{"formula": "Ga₂ZnY", "sg": "Cmcm, no. 63", "xc": "DFT (r2SCAN)", "interband contribution to ε_2 at 0.5 eV": 36, "interband contribution to ε_2 at 0.75 eV": 35, "interband contribution to ε_2 at 1 eV": 38, "interband contribution to ε_2 at 1.25 eV": 32, "interband contribution to ε_2 at 1.5 eV": 27, "interband contribution to ε_2 at 2 eV": 28}
{"formula": "Bi₃In₂Ca", "sg": "C2/c, no. 15", "xc": "r2SCAN+rVV10", "interband contribution to ε_2 at 3 eV": 10, "interband contribution to ε_2 at 5 eV": 4.5}
{"formula": "Ni₁₆Ta₆Si₇ G phase", "xc": "DFT (r2SCAN)", "interband contribution to ε_2 at 3 eV": 14, "interband contribution to ε_2 at 5 eV": 8.4}
{"formula": "Ru₂MoV₃", "sg": "P4/mmm, no. 123", "xc": "DFT (r2SCAN)", "interband contribution to ε_2 at 3 eV": 34, "interband contribution to ε_2 at 5 eV": 13}
{"formula": "InAuCuPd", "sg": "F4̄3m, no. 216", "xc": "DFT (r2SCAN)", "interband contribution to ε_2 at 3 eV": 8.3, "interband contribution to ε_2 at 5 eV": 5.6}
{"formula": "V2Ir5Pt", "sg": "Amm2", "xc": "DFT (r2SCAN)", "interband contribution to ε_2 at 3 eV": 33, "interband contribution to ε_2 at 5 eV": 10}
{"formula": "Ir₅Sc₂Ge", "sg": "Pbam, no. 55", "xc": "DFT (r2SCAN)", "interband contribution to ε_2 at 3 eV": 24, "interband contribution to ε_2 at 5 eV": 12}
{"formula": "Pd₉Ti₂Sb", "sg": "P4/mmm, no. 123", "xc": "DFT (r2SCAN)", "interband contribution to ε_2 at 0.5 eV": 33, "interband contribution to ε_2 at 0.75 eV": 54, "interband contribution to ε_2 at 1 eV": 47, "interband contribution to ε_2 at 1.25 eV": 44, "interband contribution to ε_2 at 1.5 eV": 40, "interband contribution to ε_2 at 2 eV": 43}
{"formula": "Ta₆Si₅", "sg": "Ibam, no. 72", "xc": "DFT (r2SCAN)", "interband contribution to ε_2 at 0.5 eV": 86, "interband contribution to ε_2 at 0.75 eV": 48, "interband contribution to ε_2 at 1 eV": 41, "interband contribution to ε_2 at 1.25 eV": 32, "interband contribution to ε_2 at 1.5 eV": 28, "interband contribution to ε_2 at 2 eV": 19}
{"formula": "BaCaMg2Ga2", "sg": "P-3m1", "xc": "DFT (r2SCAN)", "interband contribution to ε_2 at 0.5 eV": 28, "interband contribution to ε_2 at 0.75 eV": 38, "interband contribution to ε_2 at 1 eV": 34, "interband contribution to ε_2 at 1.25 eV": 18, "interband contribution to ε_2 at 1.5 eV": 13, "interband contribution to ε_2 at 2 eV": 15}
{"formula": "ZnNi₂Zr", "sg": "Fm3̄m, no. 225", "xc": "DFT (r2SCAN)", "interband contribution to ε_2 at 3 eV": 14, "interband contribution to ε_2 at 5 eV": 8.9}
{"formula": "In₃AuZr₁₂", "sg": "P4/mmm, no. 123", "xc": "DFT (r2SCAN)", "interband contribution to ε_2 at 3 eV": 14, "interband contribution to ε_2 at 5 eV": 6.1}
{"formula": "Sc5Al2Sn", "sg": "I4/mcm", "xc": "DFT (r2SCAN)", "interband contribution to ε_2 at 0.5 eV": 53, "interband contribution to ε_2 at 0.75 eV": 43, "interband contribution to ε_2 at 1 eV": 43, "interband contribution to ε_2 at 1.25 eV": 33, "interband contribution to ε_2 at 1.5 eV": 20, "interband contribution to ε_2 at 2 eV": 12}
{"formula": "BiSnSe", "sg": "R3m", "xc": "r2SCAN+rVV10", "interband contribution to ε_2 at 0.5 eV": 0.97, "interband contribution to ε_2 at 0.75 eV": 10, "interband contribution to ε_2 at 1 eV": 20, "interband contribution to ε_2 at 1.25 eV": 14, "interband contribution to ε_2 at 1.5 eV": 17, "interband contribution to ε_2 at 2 eV": 21}
{"formula": "RbHgSnTe3", "sg": "Cmcm", "xc": "r2SCAN+rVV10", "interband contribution to ε_2 at 0.5 eV": 0.85, "interband contribution to ε_2 at 0.75 eV": 3.3, "interband contribution to ε_2 at 1 eV": 4.0, "interband contribution to ε_2 at 1.25 eV": 4.5, "interband contribution to ε_2 at 1.5 eV": 5.5, "interband contribution to ε_2 at 2 eV": 6.2}
{"formula": "InCuY₂", "sg": "P4/mmm, no. 123", "xc": "DFT (r2SCAN)", "interband contribution to ε_2 at 3 eV": 14, "interband contribution to ε_2 at 5 eV": 7.2}
{"formula": "Pd₄Ba₃P₄", "sg": "Pmmm, no. 47", "xc": "DFT (r2SCAN)", "interband contribution to ε_2 at 3 eV": 7.9, "interband contribution to ε_2 at 5 eV": 6.2}
{"formula": "La7Zn3N2", "sg": "Cmmm", "xc": "DFT (r2SCAN)", "interband contribution to ε_2 at 0.5 eV": 70, "interband contribution to ε_2 at 0.75 eV": 47, "interband contribution to ε_2 at 1 eV": 30, "interband contribution to ε_2 at 1.25 eV": 26, "interband contribution to ε_2 at 1.5 eV": 26, "interband contribution to ε_2 at 2 eV": 17}
{"formula": "InCu₃La₄", "sg": "Pmm2, no. 25", "xc": "DFT (r2SCAN)", "interband contribution to ε_2 at 0.5 eV": 69, "interband contribution to ε_2 at 0.75 eV": 51, "interband contribution to ε_2 at 1 eV": 36, "interband contribution to ε_2 at 1.25 eV": 30, "interband contribution to ε_2 at 1.5 eV": 28, "interband contribution to ε_2 at 2 eV": 19}
{"formula": "La₂CaSi₂", "sg": "P4/mbm, no. 127", "xc": "DFT (r2SCAN)", "interband contribution to ε_2 at 3 eV": 12, "interband contribution to ε_2 at 5 eV": 7.3}
{"formula": "NiZnSb", "sg": "F-43m", "xc": "DFT (r2SCAN)", "interband contribution to ε_2 at 0.5 eV": 25, "interband contribution to ε_2 at 0.75 eV": 6.6, "interband contribution to ε_2 at 1 eV": 3.2, "interband contribution to ε_2 at 1.25 eV": 2.4, "interband contribution to ε_2 at 1.5 eV": 5.2, "interband contribution to ε_2 at 2 eV": 10}
{"formula": "RuSnSr₄O₈", "sg": "P4/mmm, no. 123", "xc": "DFT (r2SCAN)", "interband contribution to ε_2 at 0.5 eV": 0.01, "interband contribution to ε_2 at 0.75 eV": 0.00, "interband contribution to ε_2 at 1 eV": 0.00, "interband contribution to ε_2 at 1.25 eV": 0.00, "interband contribution to ε_2 at 1.5 eV": 0.01, "interband contribution to ε_2 at 2 eV": 0.11}
{"formula": "CuAuSn", "sg": "I4/mmm", "xc": "DFT (r2SCAN)", "interband contribution to ε_2 at 3 eV": 9.1, "interband contribution to ε_2 at 5 eV": 4.4}
{"formula": "RhMgAs", "sg": "P6̄2m, no. 189", "xc": "DFT (r2SCAN)", "interband contribution to ε_2 at 0.5 eV": 14, "interband contribution to ε_2 at 0.75 eV": 11, "interband contribution to ε_2 at 1 eV": 16, "interband contribution to ε_2 at 1.25 eV": 19, "interband contribution to ε_2 at 1.5 eV": 17, "interband contribution to ε_2 at 2 eV": 13}